First-principles data

gas-phase dissociative electron attachment e⁻ + GeEt4 → GeEt3⁻ + C2H5 by PBE0-D3(BJ)//ωB97X-D3(BJ) (remark: not checked against measurements) => thermochemical threshold at 0 K 1.95 eV
monoclinic HfO2 (P21/c), O vacancy (VO), on O bonded to 4 Hf at 2.20 Å on average, magnetization 0 μB per cell at charge 0 and 1 μB per cell at charge -1 by DFT-r2SCAN => configuration coordinate displacement ΔQ for the 0/-1 transition 2.16 amu^½ Å, largest single-atom relaxation between charge states 0 and -1 0.09 angstrom
clean tungsten (110) versus OH-terminated amorphous SiO2 (4.1 OH/nm²), initial uptake of tricarbonyl(trimethylenemethane)ruthenium after the inhibitor 3-hexyne (100 Pa; a full layer wherever it stays), partial pressure of the precursor: 10 Pa by transition-state theory on optB88-vdW//r²SCAN+rVV10 (no better than guessing on published processes) (remark: r2SCAN+rVV10 missed its lab check on sticking probabilities; first steps on ideal surfaces, not a film's selectivity; one patch of a glass that a learned potential made; the reference surface relaxed to a lower form; the slab has a lower form; this approach missed its lab check on selectivity; uptake on W(110) is rough) => log10 of the uptake rate ratio of W(110) to SiO2 at 150 °C -27.1
amorphous indium gallium zinc oxide with an atomic ratio of In:Ga:Zn = 2:1:1, In atom (bonded to 5 O; to 6 O without the defect; 3.53 Å from the defect) at an O vacancy (charge +2; the missing O was bonded to 3 In; nearest metals In at 2.2 Å, In at 2.5 Å, Ga at 2.7 Å, Zn at 2.7 Å and Zn at 2.8 Å) by LAK on r²SCAN geometries (remark: such values missed their lab check, which had only other elements; a learned potential made the glass; includes a lasting rearrangement of the glass) => ¹¹⁵In nuclear quadrupole coupling constant (C_Q) -324 MHz